Relaxed structures from a DFT study of As on Ga's site at the P core of the Lomer edge dislocation in GaP (F-43m)

They can include metastable forms and reference structures, such as a clean host or a free molecule. Learned potentials proposed many of the starting structures, and made any amorphous part.

The defect in the dipole's cell (AsGa279P280, charge +1, net moment 1 μB), relaxed in r2SCAN:
560
Lattice="19.1433 -19.3605 -1.9294 19.1434 19.3605 1.9258 0 0 15.4207" pbc="T T T"
Ga 19.172 -17.307 -0.002
P 17.363 -15.873 -0.005
P 21.182 -15.925 -0.003
Ga 19.653 -11.779 -0.002
Ga 23.491 -11.812 -0.002
Ga 15.906 -11.681 -0.006
Ga 12.111 -11.523 -0.033
P 25.49 -10.463 -0.002
P 21.589 -10.395 -0.002
P 14.057 -10.294 0.013
P 17.814 -10.345 0
P 10.208 -10.243 -0.003
Ga 8.296 -6.41 -0.002
Ga 12.12 -6.41 -0.002
Ga 15.869 -6.315 0.001
Ga 19.591 -6.226 -0.001
Ga 23.449 -6.213 -0.001
Ga 27.378 -6.132 -0.001
Ga 31.325 -6.132 -0.002
P 10.208 -5.16 -0.001
P 6.46 -5.025 0
P 13.956 -5.025 -0.001
P 17.655 -4.847 0
P 21.468 -4.832 -0.001
P 25.355 -4.773 0.001
P 33.348 -4.774 0
P 29.352 -4.659 0
Ga 8.997 -1.189 -0.001
Ga 11.418 -1.189 -0.001
Ga 5.326 -0.793 0
Ga 15.09 -0.792 -0.001
Ga 1.472 -0.719 0
Ga 18.944 -0.719 -0.001
Ga 22.827 -0.676 -0.003
Ga 35.877 -0.676 -0.004
Ga 26.777 -0.583 -0.004
Ga 31.927 -0.583 -0.004
P 29.353 4.133 1.744
P 18.789 -18.652 1.925
Ga 21.387 -14.559 1.925
Ga 17.566 -14.517 1.926
P 23.398 -13.208 1.925
P 19.526 -13.147 1.925
P 15.805 -13.001 1.926
Ga 10.208 -8.951 1.927
Ga 14.06 -8.977 1.926
Ga 17.821 -9.003 1.926
Ga 21.596 -9.004 1.925
Ga 25.483 -9.031 1.925
P 8.273 -7.703 1.927
P 12.143 -7.703 1.926
P 15.94 -7.638 1.926
P 19.687 -7.597 1.926
P 23.529 -7.618 1.925
P 27.417 -7.569 1.925
Ga 10.208 -3.879 1.926
Ga 6.578 -3.715 1.927
Ga 13.838 -3.715 1.926
Ga 17.463 -3.487 1.926
Ga 21.283 -3.457 1.926
Ga 25.223 -3.373 1.927
Ga 33.48 -3.373 1.927
Ga 29.352 -3.226 1.927
P 8.452 -2.428 1.926
P 11.964 -2.428 1.927
P 4.918 -2.131 1.927
P 15.498 -2.13 1.926
P 19.284 -2.07 1.926
P 23.144 -2.035 1.926
P 35.559 -2.036 1.925
P 27.155 -1.921 1.93
P 31.549 -1.921 1.929
Ga 7.859 1.829 1.927
Ga 12.557 1.829 1.926
Ga 3.886 2.009 1.928
Ga 16.53 2.009 1.926
Ga 20.389 2.054 1.925
Ga 24.17 2.11 1.922
Ga 34.534 2.111 1.92
Ga 27.697 2.573 1.905
Ga 31.008 2.571 1.904
P 10.208 2.981 1.927
P 5.988 3.326 1.927
P 14.428 3.326 1.926
P 18.378 3.436 1.925
P 22.197 3.487 1.923
P 25.759 3.767 1.911
P 32.944 3.767 1.911
Ga 8.268 7.41 1.927
Ga 12.148 7.41 1.927
Ga 16.069 7.549 1.926
Ga 19.907 7.581 1.926
Ga 23.653 7.679 1.921
Ga 27.448 7.838 1.893
P 10.208 8.877 1.927
P 14.069 8.898 1.927
P 17.971 8.965 1.927
P 21.746 9.015 1.926
P 25.502 9.067 1.939
Ga 23.691 13.045 1.928
Ga 16.111 13.147 1.928
Ga 19.969 13.134 1.927
P 18.092 14.528 1.927
P 21.904 14.513 1.927
P 14.056 -10.295 3.839
Ga 19.172 -17.308 3.853
P 17.364 -15.874 3.856
P 21.182 -15.925 3.853
Ga 19.653 -11.779 3.853
Ga 23.491 -11.812 3.852
Ga 15.906 -11.681 3.858
Ga 12.111 -11.525 3.884
P 25.49 -10.463 3.852
P 21.589 -10.395 3.852
P 17.814 -10.345 3.852
P 10.208 -10.243 3.856
Ga 8.296 -6.41 3.855
Ga 12.12 -6.41 3.854
Ga 15.869 -6.315 3.851
Ga 19.591 -6.226 3.852
Ga 23.449 -6.213 3.852
Ga 27.378 -6.132 3.852
Ga 31.325 -6.132 3.852
P 10.208 -5.16 3.853
P 6.46 -5.025 3.853
P 13.956 -5.025 3.853
P 17.655 -4.847 3.852
P 21.468 -4.832 3.852
P 25.355 -4.773 3.852
P 33.348 -4.774 3.852
P 29.352 -4.659 3.852
Ga 8.997 -1.189 3.854
Ga 11.418 -1.189 3.854
Ga 5.325 -0.793 3.854
Ga 15.09 -0.792 3.853
Ga 1.472 -0.719 3.855
Ga 18.944 -0.719 3.853
Ga 22.828 -0.675 3.853
Ga 35.876 -0.674 3.851
Ga 26.78 -0.561 3.852
Ga 31.923 -0.561 3.852
P 7.425 0.513 3.854
P 12.991 0.513 3.854
P 3.519 0.662 3.855
P 16.897 0.663 3.853
P 20.771 0.708 3.853
P 24.656 0.787 3.853
P 34.048 0.788 3.851
P 28.234 1.333 3.852
P 30.47 1.332 3.852
Ga 10.208 4.446 3.854
Ga 6.148 4.709 3.854
Ga 14.268 4.709 3.854
Ga 18.172 4.802 3.853
Ga 21.993 4.843 3.853
Ga 25.668 5.051 3.853
Ga 33.034 5.05 3.853
As 29.351 5.192 3.852
P 8.246 5.964 3.854
P 12.17 5.964 3.854
P 16.161 6.152 3.854
P 20.033 6.213 3.853
P 23.754 6.359 3.853
P 27.474 6.533 3.852
P 31.228 6.532 3.851
Ga 10.208 10.32 3.854
Ga 14.077 10.329 3.854
Ga 17.964 10.355 3.854
Ga 21.739 10.358 3.853
Ga 25.5 10.383 3.853
P 16.031 11.742 3.854
P 23.62 11.722 3.853
P 12.142 11.792 3.855
P 19.873 11.763 3.853
Ga 18.276 15.904 3.854
Ga 22.096 15.873 3.853
P 20.276 17.291 3.853
P 18.79 -18.653 5.781
Ga 21.399 -14.559 5.781
Ga 17.59 -14.514 5.784
P 23.406 -13.207 5.78
P 19.544 -13.145 5.781
P 15.841 -13 5.787
Ga 10.208 -8.953 5.793
Ga 14.06 -8.982 5.771
Ga 17.822 -9.002 5.78
Ga 21.597 -9.004 5.779
Ga 25.484 -9.031 5.779
P 8.272 -7.705 5.78
P 12.144 -7.705 5.779
P 15.94 -7.639 5.773
P 19.688 -7.597 5.779
P 23.529 -7.618 5.779
P 27.418 -7.569 5.779
Ga 10.208 -3.88 5.782
Ga 6.578 -3.715 5.781
Ga 13.838 -3.715 5.781
Ga 17.464 -3.487 5.779
Ga 21.284 -3.457 5.779
Ga 25.223 -3.373 5.777
Ga 33.48 -3.374 5.777
Ga 29.352 -3.226 5.778
P 8.452 -2.429 5.781
P 11.964 -2.429 5.781
P 4.918 -2.131 5.782
P 15.498 -2.13 5.78
P 19.284 -2.07 5.78
P 23.144 -2.035 5.779
P 35.559 -2.035 5.778
P 27.155 -1.921 5.775
P 31.549 -1.921 5.775
Ga 7.859 1.828 5.782
Ga 12.557 1.828 5.782
Ga 3.886 2.008 5.782
Ga 16.53 2.008 5.781
Ga 20.388 2.053 5.781
Ga 24.17 2.109 5.784
Ga 34.534 2.11 5.783
Ga 27.697 2.572 5.801
Ga 31.007 2.572 5.801
P 10.208 2.98 5.782
P 5.988 3.326 5.782
P 14.428 3.325 5.782
P 18.378 3.435 5.781
P 22.197 3.486 5.783
P 25.759 3.766 5.794
P 32.945 3.766 5.794
Ga 8.268 7.409 5.782
Ga 12.148 7.409 5.781
Ga 16.069 7.548 5.781
Ga 19.907 7.581 5.781
Ga 23.653 7.68 5.785
Ga 27.449 7.837 5.811
P 10.208 8.876 5.781
P 14.069 8.897 5.781
P 17.971 8.965 5.781
P 21.746 9.015 5.779
P 25.503 9.066 5.766
Ga 23.691 13.045 5.778
Ga 16.111 13.147 5.781
Ga 19.968 13.134 5.78
P 18.092 14.528 5.78
P 21.904 14.513 5.779
P 29.352 4.132 5.962
Ga 19.175 -17.309 7.709
P 17.37 -15.874 7.71
P 21.186 -15.925 7.708
Ga 19.661 -11.776 7.709
Ga 23.495 -11.811 7.708
Ga 15.915 -11.67 7.712
Ga 12.158 -11.483 7.729
P 25.493 -10.462 7.707
P 21.595 -10.393 7.708
P 10.208 -10.25 7.714
P 14.09 -10.253 7.713
P 17.825 -10.34 7.709
Ga 8.294 -6.412 7.709
Ga 12.122 -6.411 7.708
Ga 15.869 -6.316 7.702
Ga 19.592 -6.226 7.706
Ga 23.45 -6.213 7.705
Ga 27.379 -6.132 7.706
Ga 31.325 -6.132 7.706
P 10.208 -5.163 7.707
P 6.458 -5.025 7.707
P 13.957 -5.025 7.707
P 17.656 -4.848 7.704
P 21.468 -4.832 7.706
P 25.356 -4.773 7.704
P 33.348 -4.774 7.704
P 29.352 -4.659 7.705
Ga 8.997 -1.192 7.71
Ga 11.419 -1.191 7.71
Ga 5.326 -0.794 7.71
Ga 15.09 -0.794 7.708
Ga 1.473 -0.721 7.71
Ga 18.943 -0.721 7.708
Ga 22.826 -0.677 7.708
Ga 35.877 -0.676 7.707
Ga 26.777 -0.584 7.709
Ga 31.926 -0.584 7.709
P 7.426 0.511 7.71
P 12.99 0.512 7.709
P 3.52 0.662 7.71
P 16.896 0.662 7.708
P 20.77 0.707 7.708
P 24.656 0.78 7.71
P 34.048 0.781 7.709
P 28.231 1.291 7.713
P 30.473 1.291 7.714
Ga 10.208 4.446 7.709
Ga 6.152 4.709 7.71
Ga 14.264 4.709 7.709
Ga 18.161 4.802 7.709
Ga 21.971 4.846 7.712
Ga 25.652 5.089 7.723
Ga 33.052 5.089 7.723
P 8.248 5.964 7.709
P 12.168 5.964 7.709
P 16.153 6.153 7.709
P 20.016 6.215 7.709
P 23.719 6.361 7.713
P 27.407 6.576 7.74
P 31.297 6.576 7.74
Ga 10.208 10.32 7.709
Ga 14.076 10.329 7.708
Ga 17.963 10.356 7.708
Ga 21.737 10.358 7.707
Ga 25.5 10.378 7.698
P 16.03 11.742 7.708
P 23.62 11.721 7.699
P 12.142 11.792 7.708
P 19.872 11.764 7.707
Ga 18.276 15.904 7.708
Ga 22.096 15.873 7.706
P 20.275 17.291 7.707
Ga 29.352 5.418 7.846
P 18.792 -18.655 9.636
Ga 21.4 -14.558 9.635
Ga 17.59 -14.512 9.636
P 23.408 -13.206 9.635
P 19.546 -13.144 9.636
P 15.841 -12.999 9.636
Ga 10.208 -8.95 9.637
Ga 14.078 -8.954 9.636
Ga 17.828 -8.998 9.636
Ga 21.601 -9.002 9.635
Ga 25.485 -9.03 9.635
P 8.27 -7.701 9.637
P 12.146 -7.701 9.637
P 15.956 -7.621 9.636
P 19.693 -7.594 9.636
P 23.532 -7.616 9.634
P 27.418 -7.568 9.634
Ga 10.208 -3.884 9.637
Ga 6.577 -3.718 9.637
Ga 13.839 -3.718 9.636
Ga 17.461 -3.492 9.635
Ga 21.282 -3.459 9.635
Ga 25.219 -3.381 9.634
Ga 33.484 -3.381 9.634
Ga 29.352 -3.233 9.634
P 8.452 -2.432 9.636
P 11.964 -2.432 9.637
P 4.918 -2.132 9.637
P 15.497 -2.132 9.636
P 19.281 -2.073 9.636
P 23.142 -2.039 9.635
P 35.561 -2.039 9.634
P 27.151 -1.936 9.634
P 31.553 -1.936 9.634
Ga 7.861 1.828 9.637
Ga 12.556 1.828 9.636
Ga 3.889 2.008 9.638
Ga 16.528 2.008 9.636
Ga 20.384 2.052 9.636
Ga 24.167 2.111 9.638
Ga 34.536 2.111 9.637
Ga 27.693 2.562 9.646
Ga 31.01 2.562 9.646
P 10.208 2.98 9.637
P 5.99 3.326 9.637
P 14.426 3.325 9.637
P 18.374 3.435 9.636
P 22.19 3.485 9.638
P 25.755 3.762 9.641
P 32.948 3.762 9.641
Ga 8.27 7.41 9.637
Ga 12.147 7.41 9.636
Ga 16.065 7.549 9.636
Ga 19.9 7.584 9.636
Ga 23.644 7.69 9.639
P 10.208 8.877 9.636
P 14.067 8.898 9.636
P 17.965 8.967 9.636
P 21.735 9.021 9.636
P 25.47 9.107 9.639
Ga 23.69 13.044 9.629
Ga 16.111 13.147 9.634
Ga 19.967 13.134 9.634
P 18.091 14.528 9.635
P 21.903 14.513 9.632
P 29.352 4.097 9.685
Ga 27.402 7.877 9.655
Ga 12.158 -11.484 11.545
Ga 19.175 -17.308 11.562
P 17.37 -15.874 11.561
P 21.186 -15.925 11.563
Ga 19.661 -11.776 11.563
Ga 23.495 -11.81 11.563
Ga 15.915 -11.67 11.56
P 25.493 -10.461 11.563
P 21.595 -10.392 11.563
P 10.208 -10.25 11.559
P 14.09 -10.253 11.56
P 17.825 -10.339 11.563
Ga 8.294 -6.412 11.565
Ga 12.122 -6.411 11.565
Ga 15.87 -6.316 11.571
Ga 19.592 -6.227 11.565
Ga 23.449 -6.214 11.563
Ga 27.378 -6.133 11.563
Ga 31.325 -6.134 11.563
P 10.208 -5.163 11.566
P 6.458 -5.025 11.566
P 13.957 -5.025 11.566
P 17.656 -4.847 11.567
P 21.468 -4.832 11.564
P 25.354 -4.776 11.563
P 33.349 -4.776 11.563
P 29.352 -4.662 11.563
Ga 8.997 -1.192 11.563
Ga 11.418 -1.191 11.564
Ga 5.327 -0.794 11.565
Ga 15.089 -0.794 11.564
Ga 1.474 -0.722 11.565
Ga 18.942 -0.722 11.563
Ga 22.825 -0.678 11.563
Ga 35.878 -0.678 11.562
Ga 26.775 -0.591 11.563
Ga 31.929 -0.591 11.562
P 7.426 0.511 11.564
P 12.99 0.511 11.564
P 3.521 0.661 11.565
P 16.895 0.662 11.563
P 20.768 0.706 11.563
P 24.655 0.777 11.563
P 34.049 0.778 11.562
P 28.23 1.274 11.562
P 30.473 1.274 11.563
Ga 10.208 4.446 11.564
Ga 6.153 4.709 11.565
Ga 14.263 4.709 11.564
Ga 18.16 4.802 11.564
Ga 21.97 4.848 11.563
Ga 25.655 5.092 11.563
Ga 33.049 5.093 11.562
Ga 29.352 5.383 11.562
P 8.248 5.965 11.565
P 12.168 5.965 11.564
P 16.152 6.154 11.564
P 20.014 6.216 11.564
P 23.718 6.362 11.563
P 27.414 6.573 11.563
P 31.29 6.573 11.562
Ga 10.208 10.321 11.564
Ga 14.075 10.33 11.564
Ga 17.959 10.358 11.564
Ga 21.732 10.363 11.563
Ga 25.482 10.406 11.563
P 16.028 11.744 11.563
P 23.604 11.74 11.563
P 12.142 11.793 11.563
P 19.866 11.767 11.563
Ga 18.278 15.901 11.563
Ga 22.098 15.868 11.563
P 20.278 17.288 11.563
P 29.352 4.097 13.44
P 18.789 -18.652 13.491
Ga 21.399 -14.558 13.49
Ga 17.59 -14.514 13.487
P 23.406 -13.207 13.49
P 19.544 -13.144 13.49
P 15.841 -13 13.486
Ga 10.208 -8.953 13.48
Ga 14.06 -8.982 13.501
Ga 17.822 -9.002 13.493
Ga 21.597 -9.004 13.492
Ga 25.484 -9.031 13.491
P 8.272 -7.705 13.494
P 12.144 -7.705 13.493
P 15.94 -7.639 13.5
P 19.688 -7.596 13.493
P 23.53 -7.617 13.492
P 27.418 -7.568 13.491
Ga 10.208 -3.88 13.492
Ga 6.578 -3.715 13.493
Ga 13.838 -3.715 13.493
Ga 17.463 -3.487 13.493
Ga 21.282 -3.458 13.492
Ga 25.22 -3.38 13.492
Ga 33.484 -3.38 13.492
Ga 29.352 -3.233 13.491
P 8.452 -2.429 13.492
P 11.964 -2.429 13.493
P 4.918 -2.131 13.493
P 15.498 -2.13 13.492
P 19.283 -2.07 13.492
P 23.143 -2.038 13.491
P 35.56 -2.038 13.49
P 27.151 -1.935 13.492
P 31.553 -1.935 13.492
Ga 7.861 1.828 13.492
Ga 12.556 1.828 13.491
Ga 3.889 2.008 13.492
Ga 16.528 2.008 13.491
Ga 20.385 2.052 13.49
Ga 24.168 2.111 13.488
Ga 34.536 2.111 13.487
Ga 27.694 2.562 13.479
Ga 31.01 2.562 13.479
P 10.208 2.98 13.492
P 5.99 3.326 13.492
P 14.426 3.326 13.492
P 18.374 3.435 13.491
P 22.19 3.486 13.489
P 25.755 3.762 13.485
P 32.948 3.762 13.484
Ga 8.27 7.41 13.492
Ga 12.147 7.41 13.492
Ga 16.065 7.55 13.492
Ga 19.899 7.584 13.49
Ga 23.644 7.69 13.487
Ga 27.402 7.877 13.471
P 10.208 8.878 13.492
P 14.067 8.899 13.492
P 17.964 8.968 13.492
P 21.735 9.021 13.49
P 25.47 9.107 13.487
Ga 23.69 13.045 13.498
Ga 16.112 13.146 13.492
Ga 19.968 13.134 13.493
P 18.092 14.528 13.492
P 21.903 14.513 13.495
Ga 29.352 5.417 15.28
P 7.425 0.513 15.42
P 12.991 0.513 15.419
P 3.52 0.663 15.421
P 16.896 0.663 15.419
P 20.77 0.708 15.418
P 24.656 0.781 15.416
P 34.048 0.781 15.415
P 28.231 1.292 15.412
P 30.473 1.292 15.412
Ga 10.208 4.447 15.42
Ga 6.152 4.709 15.42
Ga 14.264 4.709 15.419
Ga 18.161 4.802 15.418
Ga 21.97 4.846 15.415
Ga 25.651 5.089 15.403
Ga 33.052 5.089 15.402
P 8.248 5.965 15.42
P 12.168 5.965 15.419
P 16.153 6.153 15.419
P 20.016 6.216 15.418
P 23.718 6.361 15.413
P 27.407 6.575 15.386
P 31.297 6.575 15.385
Ga 10.208 10.321 15.42
Ga 14.076 10.329 15.42
Ga 17.963 10.356 15.42
Ga 21.737 10.358 15.42
Ga 25.499 10.379 15.428
P 16.03 11.743 15.421
P 23.62 11.722 15.427
P 12.142 11.792 15.421
P 19.871 11.764 15.421
Ga 18.277 15.902 15.42
Ga 22.096 15.873 15.421
P 20.276 17.291 15.42
